Simulation summary

The reaction Hf(OiPr)4 → C12H27HfO4* + H* (by C-H scission; Hf(OiPr)4 = tetraisopropoxohafnium) at a full inhibitor layer of aniline (bound by aniline → C6H6N* + ½ H2; 5.4 per nm²) on bare (111) face of copper (1.48 nm² cell, gas at 10 Pa) was studied in transition-state theory on rev-vdW-DF2//r2SCAN+rVV10 (remark: not checked against measurements; a higher saddle may lie on the way; a surface atom is drawn up, over an unknown barrier; an unconfirmed saddle; assumes that the H is carried off; the inhibitors move aside, over an unknown barrier; with estimated vibrations), where its log10 of the net turnover frequency in s⁻¹ at 150 °C, neglecting competing reactions equals -23.6, its log10 of the net turnover frequency in s⁻¹ at 250 °C, neglecting competing reactions equals -19.8 and its log10 of the net turnover frequency in s⁻¹ at 350 °C, neglecting competing reactions equals -17.2.

The reaction Ru(acac)(CO)2* + H2 → RuH(CO)2* + Hacac on β-Si3N4(0001) with 6.0 OH and 6.0 NH per nm², carrying the product of O-H* + Ru(acac)2(CO)2 → O-Ru(acac)(CO)2* + Hacac (1.50 nm² cell, gas at 10 Pa) was studied in transition-state theory on HSE06-D3(BJ)//r2SCAN+rVV10 (remark: not checked against measurements; the precursor's own reaction is doubtful; the slab has a lower form), where its log10 of the net turnover frequency in s⁻¹ at 150 °C, neglecting competing reactions equals -1.4, its log10 of the net turnover frequency in s⁻¹ at 250 °C, neglecting competing reactions equals -0.7, its log10 of the net turnover frequency in s⁻¹ at 350 °C, neglecting competing reactions equals -0.2 and its log10 of the net turnover frequency in s⁻¹ at 450 °C, neglecting competing reactions equals 0.1.

Within transition-state theory on optB88-vdW//r2SCAN+rVV10, the reaction Ru(EtCp)2 → C14H17Ru* + H* (by C-H scission, on the surface's metal atoms; Ru(EtCp)2 = bis(ethylcyclopentadienyl)ruthenium) at a full inhibitor layer of 2,2,6,6-tetramethyl-3,5-heptanedione (enol) (bound by Hthd → C11H19O2* + ½ H2; 1.7 per nm²), less one molecule per cell, on clean TiN (100) facet (1.78 nm² cell, gas at 10 Pa) (remark: not checked against measurements; a higher saddle may lie on the way; assumes that the H is carried off; no saddle was found; other bonds change too; the products lie above the transition state; with estimated vibrations) is found to have a log10 of the net turnover frequency in s⁻¹ at 150 °C, neglecting competing reactions of 0.5, a log10 of the net turnover frequency in s⁻¹ at 250 °C, neglecting competing reactions of 2.6 and a log10 of the net turnover frequency in s⁻¹ at 350 °C, neglecting competing reactions of 2.2.

Within transition-state theory on rev-vdW-DF2//r2SCAN+rVV10, the reaction [C5H4N]* + HfCl4 → Cl* + [C5H4N]HfCl3* at a full inhibitor layer of pyridine (bound by pyridine → C5H4N* + ½ H2; 5.2 per nm²) on bare c-TaN(100) (distorted) (1.54 nm² cell, gas at 10 Pa) (remark: not checked against measurements; from a constrained structure, not a true saddle; its electronic state is in doubt; the final products' energy is unknown; the ideal slab's distortion is peculiar to this cell; the reference layer relaxed to a lower form; with estimated vibrations) is found to have a log10 of the net turnover frequency in s⁻¹ at 150 °C, neglecting competing reactions of -48.9, a log10 of the net turnover frequency in s⁻¹ at 250 °C, neglecting competing reactions of -39.8 and a log10 of the net turnover frequency in s⁻¹ at 350 °C, neglecting competing reactions of -33.5.

The reaction O-H* + RuCpEt(CO)2 → O-RuEt(CO)2* + CpH (RuCpEt(CO)2 = dicarbonyl(cyclopentadienyl)(ethyl)ruthenium) at a full inhibitor layer of acetic acid (bound by AcOH + OH* → C2H3O2* + H2O; 3.4 per nm²) on amorphous SiO2 with 4.1 OH/nm² (1.45 nm² cell, gas at 10 Pa) was studied in transition-state theory on ωB97M-V//r2SCAN+rVV10 (remark: not checked against measurements; one patch of a glass that a learned potential made; the slab has a lower form; with estimated vibrations), where its log10 of the net turnover frequency in s⁻¹ at 150 °C, neglecting competing reactions equals -24.3, its log10 of the net turnover frequency in s⁻¹ at 250 °C, neglecting competing reactions equals -20.0 and its log10 of the net turnover frequency in s⁻¹ at 350 °C, neglecting competing reactions equals -17.1.

Within transition-state theory on rev-vdW-DF2//r2SCAN+rVV10, the reaction O-H* + Ru(EtCp)2 → O-Ru(EtCp)* + EtCpH (Ru(EtCp)2 = bis(ethylcyclopentadienyl)ruthenium) on hydroxylated monoclinic HfO2(-111), with 2.3 terminal OH and 2.3 bridging OH per nm² (1.31 nm² cell, gas at 10 Pa) (remark: this method missed its lab check on sticking probabilities; an upper limit) is found to have a log10 of the net turnover frequency in s⁻¹ at 150 °C, neglecting competing reactions of -15.1, a log10 of the net turnover frequency in s⁻¹ at 250 °C, neglecting competing reactions of -11.6, a log10 of the net turnover frequency in s⁻¹ at 350 °C, neglecting competing reactions of -9.8 and a log10 of the net turnover frequency in s⁻¹ at 450 °C, neglecting competing reactions of -8.5.

The reaction Ta(NMe2)5 → C10H29N5Ta* + H* (by C-H scission; Ta(NMe2)5 = pentakis(dimethylamido)tantalum) on disordered RuO2/Ru(0001) with 3.8 OH nm⁻², a stand-in for ruthenium's native oxide (1.57 nm² cell, gas at 10 Pa) was studied in transition-state theory on optB88-vdW//r2SCAN+rVV10 (remark: r2SCAN+rVV10 missed its lab check on sticking probabilities; its electronic state is in doubt; one patch of a glass that a learned potential made; other bonds change too; the product can fall back, so it assumes a further step that takes 1 s; with estimated vibrations), where its log10 of the net turnover frequency in s⁻¹ at 150 °C, neglecting competing reactions equals -9.6, its log10 of the net turnover frequency in s⁻¹ at 250 °C, neglecting competing reactions equals -7.7, its log10 of the net turnover frequency in s⁻¹ at 350 °C, neglecting competing reactions equals -6.5 and its log10 of the net turnover frequency in s⁻¹ at 450 °C, neglecting competing reactions equals -6.7.

Within transition-state theory on optB88-vdW//r2SCAN+rVV10, the reaction [C2H3O2]* + Ru(PhEt)(Et-chd) → [C2H3O2]Ru(PhEt)* + Et-chd (Ru(PhEt)(Et-chd) = (1-ethyl-1,4-cyclohexadiene)(ethylbenzene)ruthenium) at a full inhibitor layer of acetic acid (bound by AcOH → C2H3O2* + ½ H2; 7.6 per nm²), less one molecule per cell, on bare Ru(0001) (1.57 nm² cell, gas at 10 Pa) (remark: not checked against measurements; from a constrained structure, not a true saddle; with estimated vibrations) is found to have a log10 of the net turnover frequency in s⁻¹ at 150 °C, neglecting competing reactions of -19.9, a log10 of the net turnover frequency in s⁻¹ at 250 °C, neglecting competing reactions of -16.0 and a log10 of the net turnover frequency in s⁻¹ at 350 °C, neglecting competing reactions of -13.4.

Within transition-state theory on optB88-vdW//r2SCAN+rVV10, the reaction O-H* + MoCl5 → O-MoCl4* + HCl at a full inhibitor layer of (dimethylamino)trimethylsilane (bound by SiMe3(NMe2) + H* → SiC3H9* + C2H7N; 2.7 per nm²) on amorphous MoO3 with 4.1 OH per nm² (a model of molybdenum's native oxide) (1.46 nm² cell, gas at 10 Pa) (remark: not checked against measurements; a product has no bond to the surface, and might desorb; a surface atom is drawn up, over an unknown barrier; an electron may have moved between the precursor and the surface; from a constrained structure, not a true saddle; its electronic state is in doubt; may be too low, as electrons probably enter the slab's coarsely sampled conduction band; one patch of a glass that a learned potential made; the true top may be higher; with estimated vibrations) is found to have a log10 of the net turnover frequency in s⁻¹ at 250 °C, neglecting competing reactions of 3.0, a log10 of the net turnover frequency in s⁻¹ at 400 °C, neglecting competing reactions of 2.3 and a log10 of the net turnover frequency in s⁻¹ at 550 °C, neglecting competing reactions of 1.8.

The reaction SiMe2(tBu)(NMe2) → C8H20NSi* + H* (by C-H scission; SiMe2(tBu)(NMe2) = (tert-butyl)(dimethylamino)dimethylsilane) on bare (110) face of tungsten (1.13 nm² cell, gas at 10 Pa) was studied in transition-state theory on rev-vdW-DF2//r2SCAN+rVV10 (remark: this method missed its lab check on sticking probabilities; assumes that the H is carried off), where its log10 of the net turnover frequency in s⁻¹ at 150 °C, neglecting competing reactions equals 4.1, its log10 of the net turnover frequency in s⁻¹ at 250 °C, neglecting competing reactions equals 3.0, its log10 of the net turnover frequency in s⁻¹ at 350 °C, neglecting competing reactions equals 2.0 and its log10 of the net turnover frequency in s⁻¹ at 450 °C, neglecting competing reactions equals 1.3.

The reaction Ru(C6H6)(chd·H)* + H2 → Ru(chd·H)(H2)* + C6H6 (with the co-reactant's H-H bond parted) on Si(100)-(2×1), with one H on each dimer atom, carrying the product of Si-H* + Ru(C6H6)(chd) → Si-Ru(C6H6)(chd·H)* (1.18 nm² cell, gas at 10 Pa) was studied in transition-state theory on HSE06-D3(BJ)//r2SCAN+rVV10 (remark: not checked against measurements; a higher saddle may lie on the way; a lower path may exist; with estimated vibrations), where its log10 of the net turnover frequency in s⁻¹ at 150 °C, neglecting competing reactions equals -7.4, its log10 of the net turnover frequency in s⁻¹ at 250 °C, neglecting competing reactions equals -5.2, its log10 of the net turnover frequency in s⁻¹ at 350 °C, neglecting competing reactions equals -3.7 and its log10 of the net turnover frequency in s⁻¹ at 450 °C, neglecting competing reactions equals -2.6.

Within transition-state theory on HSE06-D3(BJ)//r2SCAN+rVV10, the reaction Ru(PhEt)(Et-chd) → Ru(PhEt)* + Et-chd (Ru(PhEt)(Et-chd) = (1-ethyl-1,4-cyclohexadiene)(ethylbenzene)ruthenium) on a-Al2O3 (F coverage: 7.2 nm⁻²) (1.11 nm² cell, gas at 10 Pa) (remark: r2SCAN+rVV10 missed its lab check on sticking probabilities; a higher saddle may lie on the way; a lower path may exist; crowded by its periodic images; one patch of a glass that a learned potential made; the saddle may be that of another motion; the slab has a lower form) is found to have a log10 of the net turnover frequency in s⁻¹ at 150 °C, neglecting competing reactions of -11.1, a log10 of the net turnover frequency in s⁻¹ at 250 °C, neglecting competing reactions of -6.9, a log10 of the net turnover frequency in s⁻¹ at 350 °C, neglecting competing reactions of -5.7 and a log10 of the net turnover frequency in s⁻¹ at 450 °C, neglecting competing reactions of -4.8.

Within transition-state theory on optB88-vdW//r2SCAN+rVV10, the reaction MoO2Cl2 → MoO2Cl* + Cl* at a full inhibitor layer of aniline (bound by aniline → C6H6N* + ½ H2; 3.9 per nm²), less one molecule per cell, on O-precovered Mo(110) (θ = 0.5 ML, threefold hollows, 2×1 structure) (1.82 nm² cell, gas at 10 Pa) (remark: not checked against measurements; a higher saddle may lie on the way; the inhibitors move aside, over an unknown barrier; the product can fall back, so it assumes a further step that takes 1 s; with estimated vibrations) is found to have a log10 of the net turnover frequency in s⁻¹ at 250 °C, neglecting competing reactions of -7.4, a log10 of the net turnover frequency in s⁻¹ at 400 °C, neglecting competing reactions of -6.5 and a log10 of the net turnover frequency in s⁻¹ at 550 °C, neglecting competing reactions of -7.9.